Computed values

Compound  System  Theory  Remark  Result
adsorbate-free Co(0001)  S atom (bonded to 3 O and C) of intact adsorbed MeSO3H, surface coverage 1.19 nm⁻²  r²SCAN ΔSCF on r²SCAN+rVV10 geometries  not checked against measurements; at best metastable, as a reacted form is lower  core-level S 2p3/2 binding-energy shift (relative to S bonded to 3 O and C in gaseous MeSO3H, after adding the adsorbate-free surface's work function) -1.37 eV; initial-state part of the S 2p3/2 shift (relative to S bonded to 3 O and C in gaseous MeSO3H, after adding the adsorbate-free surface's work function) 0.83 eV; final-state (screening) part of the S 2p3/2 shift (relative to S bonded to 3 O and C in gaseous MeSO3H, after adding the adsorbate-free surface's work function) -2.20 eV
hydroxylated monoclinic HfO2(-111), with 2.3 terminal OH and 2.3 bridging OH per nm²  S atom (bonded to 3 F, and to O of the surface) of intact adsorbed SF4, coverage 0.76 per nm²  HSE06 ΔSCF on r²SCAN+rVV10 geometries  not checked against measurements; partly dissociated, with a bond stretched by over 18%; at best metastable, as a reacted form is lower; less sure, as electrons probably drifted into a level that the hole pulls down  ΔBE(S 2p3/2) vs. gas-phase SF4 (reference S bonded to 4 F) -1.95 eV
bare anatase-phase TiO2 (101) substrate  S atom (bonded to 2 C, and to Ti of the surface) of intact adsorbed thiophene, surface coverage 0.86 nm⁻²  r²SCAN ΔSCF on r²SCAN+rVV10 geometries  not checked against measurements  core-level S 2p3/2 binding-energy shift (relative to S bonded to 2 C in gaseous thiophene) -0.36 eV; initial-state part of the S 2p3/2 shift (relative to S bonded to 2 C in gaseous thiophene) 0.93 eV; final-state (screening) part of the S 2p3/2 shift (relative to S bonded to 2 C in gaseous thiophene) -1.29 eV
bare 4H-polytype SiC(11-20)  S atom (in SH; bonded to H, and to Si of the surface) of reacted H2S (split into SH (on Si) and H (on C)), surface coverage 0.93 nm⁻²  PBEsol ΔSCF on r²SCAN+rVV10 geometries  not checked against measurements; other products may be lower  ΔBE(S 2p3/2) vs. gas-phase H2S (reference S bonded to 2 H) -3.03 eV
hydroxylated (010) surface of β-Ga2O3 with OH densities of 5.8 nm⁻² (terminal) and 5.8 nm⁻² (bridging)  S atom (in CH3O3S; bonded to 3 O and C; accepting an H bond from O) of the adsorbed product of the step OH* + MeSO3H → O3SMe* + H2O, surface coverage 0.73 nm⁻²  HSE06 ΔSCF on r²SCAN+rVV10 geometries  not checked against measurements; the product may have lower forms  S 2p3/2 CLS (ref.: S bonded to 3 O and C in MeSO3H gas) -1.41 eV